Computed values

Compound & Symmetry & System & Method & Remark & Result \\
\hline
CaCrF5 & No. 15 & T = 300 K & r2SCAN+U & - & phonon thermal conductivity (κ_ph) 3.0 W/m·K; lattice thermal conductivity κ_l in the absence of isotopic disorder 3.0 W/m·K; κ_lat (grain size 100 nm) 2.7 W/m·K; lattice thermal diffusivity 1.2 mm²/s; C_V 2.43 MJ/(m³ K); heat-capacity-weighted phonon–phonon linewidth in per cent of frequency 5.3 \\
Cu2HfTeSeS & C2/m & - & r2SCAN meta-GGA & - & RMS atomic displacement (Cu, a axis, 298 K) 0.120 angstrom; root-mean-square displacement of copper atoms along b at 298 K 0.118 angstrom; rms displacement of Cu along c at 298 K 0.116 angstrom; RMS atomic displacement (Hf, a axis, 298 K) 0.086 angstrom; root-mean-square displacement of hafnium atoms along b at 298 K 0.088 angstrom; rms displacement of Hf along c at 298 K 0.092 angstrom \\
CaHPO3·H2O & No. 14 & - & r2SCAN+rVV10 and r2SCAN & - & frequency of the strongest Raman-active phonon 2495 1/cm; % of total integrated Raman intensity in the dominant peak 19; scattering efficiency per unit path length and solid angle of the strongest Raman peak 58 ×10⁻⁹ per cm per sr; total Raman scattering efficiency S 300 ×10⁻⁹ per cm per sr; average electronic dielectric constant 2.57 \\
YAuS2 & No. 194 & - & r2SCAN+rVV10 and r2SCAN & - & centre of the most intense infrared absorption band 222 1/cm; band strength A of the most intense IR absorption 877 km/mol; total intensity of the IR-active modes 1242 km/mol; maximum polar LO phonon wavenumber 400 1/cm \\
cesium praseodymium sulfate & No. 52 & - & r2SCAN meta-GGA & - & Cs-projected ⟨ω_ph⟩ 61 1/cm; Pr-projected ⟨ω_ph⟩ 130 1/cm; S-projected ⟨ω_ph⟩ 681 1/cm; O-projected ⟨ω_ph⟩ 505 1/cm \\
NaNbS6 & No. 9 & T = 300 K & r2SCAN meta-GGA & - & median v_g of heat-carrying phonons along the κ_max direction 2.0 km/s; τ_median of heat carriers along the axis of largest κ 3.6 ps \\
Li2O2 & P-62m & at 300 K & r2SCAN meta-GGA & - & cubic force at classical thermal amplitudes (% of harmonic) 26; 4ph percentage of the scattering rate of heat-carrying modes 12; percentage of lattice thermal conductivity from wave-like tunnelling 14 \\
CrVO3 & No. 161 & - & r2SCAN+U & - & mass-specific isochoric heat capacity at 298 K 0.602 J/(g K) \\
Ba2HfO4 & No. 139 & - & r2SCAN meta-GGA & - & max. phonon frequency 793 1/cm; frequency of the highest longitudinal optical (LO) mode at the Γ point 640 1/cm; ⟨ω_ph⟩ 252 1/cm; Debye temperature from the mean lattice vibrational frequency 484 K; largest phonon band gap 0 1/cm; E_ZPE 46.9 meV per atom \\
Al2GeBr8 & No. 12 & - & r2SCAN+rVV10 & - & one-dimensional r.m.s. amplitude of vibration of aluminum atoms at 0 K 0.058 angstrom; one-dimensional r.m.s. amplitude of vibration of germanium atoms at 0 K 0.056 angstrom; one-dimensional r.m.s. amplitude of vibration of bromine atoms at 0 K 0.058 angstrom \\
Cu2MoTe4 & I-42m & - & r2SCAN+rVV10 and r2SCAN & signs depend on the cell's orientation & piezoelectric strain constant d14 -7.0 pC/N; piezoelectric strain constant d36 1.4 pC/N \\
Nb4VO12 & No. 1 & - & r2SCAN+U & - & E_hull 49 meV per atom; volumetric mass density 4.75 g/cm3 \\
Ca3Cr2Ti3O12 & No. 230 & T = 600 K & r2SCAN+U & - & heat-carrier mean free path (median) 21 nm; median group velocity v_g of the heat carriers 3.9 km/s; median relaxation time τ of the heat carriers 4.4 ps \\
strontium magnesium molybdate & No. 14 & - & r2SCAN meta-GGA & - & RMS atomic displacement (Mo, a axis, 298 K) 0.059 angstrom; root-mean-square displacement of molybdenum atoms along b at 298 K 0.058 angstrom; rms displacement of Mo along c at 298 K 0.061 angstrom; RMS atomic displacement (O, a axis, 298 K) 0.093 angstrom; root-mean-square displacement of oxygen atoms along b at 298 K 0.098 angstrom; rms displacement of O along c at 298 K 0.094 angstrom \\
HoAu3Al7 & No. 167 & - & r2SCAN meta-GGA & - & relative increase in electrical resistivity with temperature at 300 K 0.38 % per K; resistivity ρ at T = 77 K 2.5 micro-ohm cm; 8 nm wire resistivity at 300 K along the best of three axes 35 micro-ohm cm; current-weighted electron mean free path at 300 K 16 nm; transport relaxation time τ_tr (Drude model, 300 K) 21 fs; Wiedemann–Franz estimate of κ_e at T = 300 K 41 W/m·K \\
AgHg2AlS4 & No. 121 & - & HSE06 + spin-orbit coupling & - & undoped thermopower at 900 K with ∇T along a -647 μV/K; thermopower S (undoped, c direction, 900 K) -716 μV/K \\